Calculated properties

compound & system & theory & remark & ¹⁷O NMR quadrupolar coupling parameter C_Q [MHz] & asymmetry η$_Q$ of the quadrupole coupling tensor \\
\hline
InGaZnO$_4$ with an amorphous structure & O atom (bonded to 2 In and 1 Ga; to 2 In, 1 Ga and 1 Zn without the defect; 2.88 Å from the defect) at an O vacancy holding one H (charge +1; as H on metal; the missing O was bonded to 1 In, 2 Ga and 1 Zn; nearest metals Zn at 2.0 Å, Ga at 2.2 Å, In at 2.3 Å, Zn at 3.3 Å and Ga at 3.4 Å) & DFT-r2SCAN & such values missed their lab check; a learned potential made the glass; includes a lasting rearrangement of the glass; the sign means little, as η is near 1 & -2.34 & 0.90 \\